Simulation summary

crystal, system, functional, remark, "Ta 4f7/2 binding energy (referenced to the Fermi level, calibrated to one measured line) [eV]", tantalum 4f7/2 core-electron binding energy shift (ΔCEBE) from the same level in the substrate [eV]
adsorbate-free Ta (110) facet, "surface Ta atom (bonded to 2 H and 10 Ta, and to C of the adsorbate; 0.1 Å above the adsorbate-free surface's top heavy atom) beside reacted GaEt3 (split into C2H5Ga (on Ta), C2H5 (on Ta), C2H4 (on Ta) and H (on Ta)), at a coverage of 0.81/nm²", PBEsol ΔSCF on r2SCAN+rVV10 geometries, "its lab check passed, but had no case like this; other products may be lower", 22.09, 0.53